Computed values

[PBEsol (partly with r2SCAN force constants) + T-matrix and Boltzmann transport] zinc-blende Ge₀.₅Si₀.₅ (No. 216), Nb(Si) defect, modeled as ordered, 1 x 10^20 defects per cm^3 of charge -1 and 2 unpaired spins, ignoring phonon scattering by free carriers, within the RTA at 300 K (remark: the same calculation in r2SCAN missed its lab check on dopants that give free carriers; leaves out scattering by the defect's spin or reorientation; from a small supercell, whose images affect the defect strongly; the real, disordered material conducts heat much less well): frequency below which phonons contribute 50% of κL = 1.2 THz, cutoff phonon mean free path for 50% accumulation of κ_lat = 770 nm
[PBEsol (partly with r2SCAN force constants) + T-matrix and Boltzmann transport] 4H-SiC (No. 186), Mnᵢ defect, 4H, q = +1, n_def = 1×10²⁰ cm⁻³, T = 300 K, RTA without phonon-carrier scattering (remark: the same calculation in r2SCAN missed its lab check on dopants that give free carriers; the defect's scattering is probably a little low): frequency below which phonons contribute 50% of κL = 3.2 THz, cutoff phonon mean free path for 50% accumulation of κ_lat = 910 nm